Calculated properties

A neutral Te interstitial in monoclinic ordered ZnS0.2Se0.6Te0.2 [Cm] (vs. pure elements, 30 atoms/cell) was studied in DFT-PBEsol, where its formation energy equals 2.7 eV. The (100) surface of CdSn2Te3 [I4/mmm] (8.8 Å film) was studied in DFT-PBEsol, where its surface energy equals 0.3 J/m². monoclinic Ga6NiFe17 [C2] was studied in DFT-r2SCAN, where its lattice constant a equals 9.874 Å, its lattice constant b equals 8.990 Å and its lattice constant c equals 6.638 Å. Within DFT-r2SCAN, Bi at the Ge position in tetragonal Ni5GeSi [P4/mmm] (1-in-4 replacement) is found to have a density of states within about 0.4 eV of the Fermi level of 0.386 states/eV per atom. The (100) surface of Nb7Mo [I4/mmm] (4.6 Å film) was studied in DFT-r2SCAN, where its work function equals 4.4 eV. Within DFT-r2SCAN, Te at the Br position in rhombohedral KIBr2 [R-3m] (1-in-14 replacement) is found to have a net spin moment of the cell of 1 μB and a largest spin moment on one atom of 0.440 μB. A (311)-oriented surface of atokite (SnPd3) (7.2 Å thick layer) was studied in DFT-HSE06, where its work function equals 4.6 eV. Within DFT-PBEsol, a (110)-oriented tetragonal Al3FeMn2 surface [P4/mmm] (6.0 Å thick layer) is found to have a work function of 4.8 eV.